At the DFT (PBE) level, BiSbNi$_{2}$ in P$\bar{6}$m2, No. 187 (remark: doubtful: it includes the strain energy of another functional's geometry) shows an enthalpy of mixing ΔH$_{mix}$ from the P63/mmc end members BiNi and SbNi of 9.508 meV per atom.